Simulation summary

Formula & Symmetry & Case & Functional & Remark & Volume [A^3/atom] \\
\hline
MgGeSbAs & No. 24 & (1+1) SL & PBEsol & - & 27.7 \\
MnCdSe2 & No. 164 & (1+1) SL & PBEsol & - & 20.9 \\
NbGa & No. 141 & - & r²SCAN & - & 16.5 \\
NbVMo2B4 & No. 38 & - & r²SCAN & - & 10.3 \\
TiCuAu & No. 191 & (1+1) SL & SCAN+rVV10 & - & 14.8 \\
Fe4CoIr7 & No. 65 & - & PBEsol & not the ground state & 12.7 \\
HfZrSiGeSe8 & P2 & 2 + 2 superlattice & r²SCAN & - & 22.5 \\
PuIr3B2 & No. 191 & - & PET-OMat-S (machine-learned potential) & - & 13.5 \\